Computed values

Al2CoCu (space group Fm-3m, cubic), (110) facet, 4.1 Å thick film by PBEsol => surface energy σ 1.71 J m⁻²
AsSr (space group P-6m2, hexagonal), Pb(As) defect, 12.5% Pb-doped by optB88-vdW => calculated E_gap (HOMO-LUMO) 0.000 eV